Simulation summary

## CoNi6Sb [P4/mmm, tetragonal]
GGA-PBEsol results
volume per atom: 11.5 Å³ per atom